Calculated properties

- trigonal Al2PSb in P3m1, #156, (11-20) surface, 10.2 Å film: HSE06@PBE calculated E_g 1.47 eV